crystal, case, functional, remark, ΔE_r (each adsorbed species calculated separately) [eV]
the reaction Mo(PhEt)* + O* → Mo* + cyclo[C(CH2CH3)(O)CHCHCHCHCH]* on Mo(321), PhEt: ethylbenzene, RPBE//rev-vdW-DF2, this method puts whole depositions too far uphill, 1.46
reaction Ir(Me-amd)(CO)2* → Ir(CO)2* + Me-amd* on Al/Ir-terminated IrAl(110), "Me-amd: N,N'-dimethylacetamidinate", optB88-vdW//rev-vdW-DF2, this method puts whole depositions too far uphill, -0.33
the reaction SiH2OCH(CH2N(CH3)2)(CH3)* → SiHOCH(CH2N(CH3)2)(CH3)* + H* on Ni(111), -, r2SCAN+rVV10//rev-vdW-DF2, not checked against measurements, -0.33
the reaction C2H4* → 2 CH2* on Ir(111), -, RPBE//rev-vdW-DF2, not checked against measurements, 0.42